DFT results

Within r²SCAN, Sc4GeSe3 in Pnnm is found to have a mass density of 4.90 g/cm^3, an energy relative to competing phases of -1 meV per atom, a crystal binding energy relative to isolated atoms of 5.11 eV per atom and a DOS at the Fermi level of 0.52 per eV per atom.